DFT results

compound  theory  remark  result
Y(0001)/single-layer ZrS<sub>3</sub>  r²SCAN+rVV10  the sheet didn't stay whole  unrelaxed work of separation 6.145 J/m²; spacing 1.691 Å; work function of the contact 3.330 eV; change of vacuum level on adding the sheet 1.354 eV
cubic PdCu<sub>3</sub>(110)/cubic In<sub>2</sub>O<sub>3</sub>(110) interface  r²SCAN+rVV10  -  shortest distance across 1.90 Å; interface dipole -0.14 eV